(111) VRu$_{3}$ surface in Pm-3m, #221, thickness t = 13.0 Å by r2SCAN meta-GGA → vacuum work function 4.8 eV
HfIr2In in I4/mmm, (100) surface, 8.6 Å film by optB88-vdW → vacuum work function 4.5 eV
(101) Ta$_{5}$Fe surface in P4/mmm, #123, thickness t = 6.0 Å by r2SCAN meta-GGA → vacuum work function 3.7 eV
HfPdCu in P4/mmm, (110) surface, 7.1 Å film by r²SCAN+SOC → vacuum work function 4.3 eV